We ran r²SCAN on interfacial diffusion of Zr at the Rh(111)/α-quartz SiO2(0001) coincidence interface with O termination (matched at 13:4 surface cells, rotated by 13.9°, SiO2 strained by -1.5% and -1.5%) (remark: this method missed its lab check; an idealized interface; metastable, as the host can rebuild around the defect) and found that its energy difference between the substitutional Zr–vacancy pair on Rh sites and the most stable state of Zr there is 1.28 eV and its ΔE of the Zr interstitial or interstitialcy vs. the most stable Zr configuration there is 0.92 eV.